Calculated properties

PET-MAD-S 1.6 (machine-learned potential) gives ZrCdN2 (P3m1) (remark: without LO-TO splitting) a top optical phonon of 634 cm-1. MACE-MPA-0 (machine-learned potential) gives ordered Cd0.6Hg0.4S0.2Se0.8 (R3m) (remark: without LO-TO splitting) a top optical phonon of 247 cm-1. PET-OMat-S (machine-learned potential) predicts that ordered In0.8Al0.2Sb (Cm) (remark: without LO-TO splitting) has a top optical phonon of 281 cm-1. DFT-PBEsol predicts that Ti2RuNi2Si5 (P4/mmm) (remark: without LO-TO splitting) has a top optical phonon of 431 cm-1. MACE-MPA-0 (machine-learned potential) predicts that Zr5NiZn4 (P4/mmm) (remark: without LO-TO splitting) has a top optical phonon of 181 cm-1. DFT-HSE06 gives Ru6BSi2 (P-62m) (remark: without LO-TO splitting) a top optical phonon of 628 cm-1. MACE-MPA-0 (machine-learned potential) gives Zn2Fe (Pnma) (remark: without LO-TO splitting) a top optical phonon of 216 cm-1. GAM predicts that BiIn2S (P4/mmm) (remark: without LO-TO splitting) has a top optical phonon of 132 cm-1. DFT-PBEsol gives W2CrCN2 (I4/mmm) (remark: without LO-TO splitting) a top optical phonon of 618 cm-1. r2SCAN+rVV10 gives TiMo4SSe9 (P3m1) (remark: without LO-TO splitting) a top optical phonon of 402 cm-1. MACE-MPA-0+D3(BJ) (machine-learned potential) predicts that TiCaSiGeO7 (P1) (remark: without LO-TO splitting) has a top optical phonon of 906 cm-1. DFT-r2SCAN predicts that Ga2Ni4GdLa (P-6m2) (remark: without LO-TO splitting) has a top optical phonon of 250 cm-1. PET-OMat-S (machine-learned potential) predicts that NiNb3W2 (Pmmm) (remark: without LO-TO splitting) has a top optical phonon of 215 cm-1. PET-OMat-S (machine-learned potential) predicts that HgNi2Co (P4/mmm) (remark: without LO-TO splitting) has a top optical phonon of 243 cm-1. DFT-HSE06 gives InFeRuTa (F-43m) (remark: without LO-TO splitting) a top optical phonon of 260 cm-1. PET-OMat-S (machine-learned potential) predicts that Ti2VZrSi4 (Pmmm) (remark: without LO-TO splitting) has a top optical phonon of 379 cm-1. PET-MAD-S 1.6 (machine-learned potential) gives Zn2CdMg4STe6 (Cm) (remark: without LO-TO splitting) a top optical phonon of 329 cm-1. DFT-PBEsol predicts that MgCs2Si (Cmcm) (remark: without LO-TO splitting) has a top optical phonon of 372 cm-1. DFT-PBEsol predicts that ordered Nb0.75Ta0.25Ti (P4/mmm) (remark: without LO-TO splitting) has a top optical phonon of 218 cm-1. DFT-r2SCAN gives SmPt2Zn2 (P4/mmm) (remark: without LO-TO splitting) a top optical phonon of 230 cm-1. PET-OMat-S (machine-learned potential) gives In4P2NSb (Pmm2) (remark: without LO-TO splitting) a top optical phonon of 452 cm-1. SevenNet-l3i5 (machine-learned potential) predicts that NiRuZrHf (P4mm) (remark: without LO-TO splitting) has a top optical phonon of 213 cm-1. DFT-PBEsol gives ordered Nb0.75Ta0.25Ru (P4/mmm) (remark: without LO-TO splitting) a top optical phonon of 221 cm-1. r2SCAN+D3(BJ) gives C16H22S8 (P-1) (remark: without LO-TO splitting) a top optical phonon of 3143 cm-1.